Computed values

r²SCAN+rVV10 predicts that the reaction O-H* + O-Ti(NMe2)3* → (O)2Ti(NMe2)2* + HNMe2 (later ligand exchange; following O-H* + Ti(NMe2)4 → O-Ti(NMe2)3* + HNMe2; the grafted Ti is bonded to one O of the surface) on Si(100)-2×1 slab with one OH on every dimer atom on one side of the row and one H on every dimer atom on the other (1.18 nm² cell) (remark: the saddle covers only part of the step) has a saddle-point distance R(H···N) of the bond formed in the reaction of 1.08 Å, a saddle-point distance R(Ti···O) of the bond formed in the reaction of 3.08 Å, a saddle-point distance R(O···H) of the bond broken in the reaction of 1.54 Å and a saddle-point distance R(Ti···N) of the bond broken in the reaction of 2.13 Å.
r²SCAN+rVV10 gives the reaction O-H* + Ti(NMe2)4 → O-Ti(NMe2)3* + HNMe2 (first ligand exchange) on hydroxylated hexagonal La2O3(0001) at a coverage of 10.0 OH per nm² (1.20 nm² cell) a TS distance between the H and N atoms that become bonded of 1.36 Å, a TS distance between the Ti and O atoms that become bonded of 2.07 Å, a R(O-H) in the transition-state geometry, bond broken of 1.15 Å, a R(Ti-N) in the transition-state geometry, bond broken of 2.13 Å and a lower bound on the imaginary frequency of the transition state of 742 1/cm.
r²SCAN+rVV10 predicts that the reaction N2H4 → NHNH2* + H* (dissociative adsorption) on bare Nb(110) (1.23 nm² cell) has a R(H-N) in the transition-state geometry, bond broken of 1.27 Å and a lower bound on the imaginary frequency of the transition state of 1162 1/cm.